* thermal atomic layer deposition of TiSi₂ from TiBr₄ followed by SiH₃N(CH₃)₂ on the Si/Ti-terminated (131) surface of C54-TiSi₂ (indexed with a < b < c), doses: 10 Pa for 2 s then 100 Pa for 10 s, with 5 s purges: a mean-field microkinetic model on r2SCAN+rVV10//rev-vdW-DF2 (worse than guessing on published processes) (remark: this model missed its lab check; saturation is unsure, as dense layers rebuild the surface; no growth of TiSi2, with solid SiC favoured; that may be false, as this functional puts deposition too far uphill) net Si growth per cycle (100 °C) 0.00 atoms/nm², net Ti growth per cycle (100 °C) 0.00 atoms/nm², net Si growth per cycle (200 °C) 0.00 atoms/nm², net Ti growth per cycle (200 °C) 0.00 atoms/nm²